Calculated properties

At the GGA-PBEsol level, the (110) face of triclinic AuGaTe₃ (gold gallium telluride) (space group P1̄) (13.3 Å thin film) shows a surface formation energy of 0.40 J/m^2. According to SevenNet-0 (machine-learned potential), Sc3RhPd2Ga3 (space group P-62m) has an isotropic shear modulus μ (Hill approximation) of 25.18 GPa, an E_VRH of 70.36 GPa, a second-order elastic constant C11 of 159.8 GPa, a second-order elastic constant C12 of 112.2 GPa, a second-order elastic constant C13 of 100.5 GPa and a second-order elastic constant C33 of 113.1 GPa. At the HSE level, a neutral antimony monovacancy in monoclinic Mn₂CrSbO₆ (space group P2₁/c) (40-atom host supercell) (remark: not the ground state) shows a calculated largest eigenvalue gap in the neighborhood of the Fermi level of 1.259 eV, a calculated gap between the highest occupied and lowest unoccupied levels of 0.000 eV, a net spin magnetisation per cell of 47 Bohr magnetons and a max. atomic spin moment ms of 4.572 Bohr magnetons. At the SevenNet-l3i5 (machine-learned potential) level, Hf4TiN5 (space group I4/m) shows a ΔEf of -1.78 eV/atom. At the r²SCAN level, the (10-10) surface of MgCd2Se3 (space group P-3m1) (6.8 Å film) shows a surface formation energy of 0.72 J/m^2. According to GGA-PBEsol, a tantalum dopant on a niobium site (next to 6 C) in trigonal W₄Nb₂C₃N₃ (space group P3m1) (x_Ta = 16.7%) has an average DOS within approximately ±0.4 eV of the Fermi level of 0.271 states/eV per atom. At the PBEsol+DMFT level, rhombohedral intermetallic Hf₃Rh₄In (space group R3̄m) shows a largest persistent d-electron local moment in the paramagnet of 0.081 Bohr magnetons and a maximum short-time (τ = 0) d-shell moment of 1.233 Bohr magnetons. According to r²SCAN, a neutral thallium monovacancy in tetragonal HgTl₂SiSe₄ (space group I4̄2m) (32-atom simulation cell, with respect to the elemental phases) has an energy of formation of 1.51 eV. At the MACE-MPA-0 (machine-learned potential) level, a hexagonal intermetallic ZrPdAg(101̄0) slab (space group P6₃/mmc) (12.3 Å thin film) shows a surface formation energy of 1.63 J/m^2. At the SCAN+rVV10 level, the (100) surface of HgGeSe (space group P21/m) (15.7 Å film) shows a calculated band-gap energy of 0.00 eV. At the r2SCAN+D3(BJ)-ATM level, the (110) face of tetragonal LaPdSi (lanthanum palladium silicide) (space group I4₁md) (12.0 Å thin film) shows a vacuum work function of 3.55 eV. According to HSE, tetragonal intermetallic TiCoRhAl (space group I4̄m2) has an average DOS within approximately ±0.4 eV of the Fermi level of 0.243 states/eV per atom, a degree of spin polarisation around EF of 98.91 % and a max. atomic spin moment ms of 1.605 Bohr magnetons. At the r²SCAN level, a cadmium dopant on an indium site in cubic intermetallic MgAuIn (space group F4̄3m) (site fraction 1/16) (remark: doubtful) shows an average DOS within approximately ±0.4 eV of the Fermi level of 0.414 states/eV per atom. According to r2SCAN+rVV10, a monoclinic CoSc₂SiGe(010) slab (space group C2/m) (7.9 Å thin film) has an average DOS within approximately ±0.2 eV of the Fermi level of 0.847 states/eV per atom. According to MS-PBEl, a cubic intermetallic TiPdZnAl(110) slab (space group F4̄3m) (6.5 Å thin film) (remark: doubtful: it includes the strain energy of another functional's geometry) has a surface formation energy of 1.50 J/m^2. According to r²SCAN, tetragonal Hf₃Se (hafnium selenide) (space group I4̄) (remark: doubtful: it includes the strain energy of another functional's geometry) has a ΔEf of -0.62 eV/atom.